Simulation summary

Formula; Symmetry; Case; Functional; Remark; Calculated ε(lowest unoccupied) − ε(highest occupied) [eV]; Total magnetization of the cell [μ_B]; Largest atomic spin magnetic moment [μ_B]
Sn2Ge7Si3; P3m1; neutral Ge vacancy defect (site 3 of 7), 36-atom cell; hybrid DFT (HSE06); doubtful: the moment doesn't fit the electron count, so bands are partly filled on this k-mesh; 0.000; 2.983; 0.163